Simulation summary

vdW-DF-C09 run on trigonal Sn4Cd3HgS8 [P-3m1] (remark: doubtful: it includes the strain energy of another functional's geometry) finished: energy relative to the composition-weighted average of SnHgS2 and SnCdS2 in their P-3m1 forms = 242.5 meV/atom